DFT results

We ran r2SCAN+U on Sr<sub>3</sub>La<sub>2</sub>CoFe<sub>4</sub>O<sub>15</sub> in R-3m, no. 166 and found that its calculated energy gap for the semiconducting spin direction is 1.54 eV.

When LiNbO3-type ZnGeO3 in R3c is calculated with DFT-r2SCAN, the magnitude of C<sub>Q</sub>(Ge) is 2.64 MHz, the highest Ge NQR frequency is 0.440 MHz, the oxygen electric field gradient (V<sub>zz</sub>) is 9.14 ×10²¹ V/m², the asymmetry parameter η of the O EFG tensor is 0.80, the magnitude of C<sub>Q</sub>(O) is 5.66 MHz and the highest O NQR frequency is 1.55 MHz.